Simulation summary

[HSE06 with spin–orbit coupling] Li2AlO(BO3) in P21/c, electrons: Seebeck coefficient at 900 K and a carrier concentration of 1e+18 cm⁻³ = -565 uV/K, Seebeck coefficient at 900 K and a carrier concentration of 1e+19 cm⁻³ = -368 uV/K, Seebeck coefficient at 900 K and a carrier concentration of 1e+20 cm⁻³ = -182 uV/K
[r2SCAN+rVV10] Ag3Cl8Re in #21: net magnetization = 0.092 T, spin polarization P at the Fermi energy = 66 %
[DFT-r2SCAN] AlO5ScSr2 in #46: one-dimensional rms displacement of Sr atoms at 298 K = 0.086 Å, one-dimensional rms displacement of Sc atoms at 298 K = 0.069 Å, one-dimensional rms displacement of Al atoms at 298 K = 0.065 Å, one-dimensional rms displacement of O atoms at 298 K = 0.091 Å
[r2SCAN with spin–orbit coupling] zircon-type O4SmV, p-type conduction: (PF/τ)_max (300 K) = 24 ×10¹⁰ W/(m K² s), (PF/τ)_max (600 K) = 48 ×10¹⁰ W/(m K² s), (PF/τ)_max (900 K) = 58 ×10¹⁰ W/(m K² s)
[r2SCAN with spin–orbit coupling] huntite-type B4Ga3O12Y in #155, mobile electrons: (PF/τ)_max (300 K) = 7.8 ×10¹⁰ W/(m K² s), (PF/τ)_max (600 K) = 18 ×10¹⁰ W/(m K² s), (PF/τ)_max (900 K) = 24 ×10¹⁰ W/(m K² s)
[DFT-r2SCAN] La3N6V2 in #139: maximum phonon energy = 96 meV
[r2SCAN+U] CoO3Ti in #148: upper limit of the phonon spectrum = 753 cm⁻¹, highest LO phonon frequency at Γ = 730 cm⁻¹, average phonon frequency = 368 cm⁻¹, T_D derived from the average phonon frequency = 706 K, largest gap in the vibrational density of states (VDOS) = 0 cm⁻¹, ZPVE = 68.5 meV atom⁻¹
[DFT-r2SCAN] cherepanovite (AsRh): Rh phonon band center = 140 cm⁻¹, As phonon band center = 183 cm⁻¹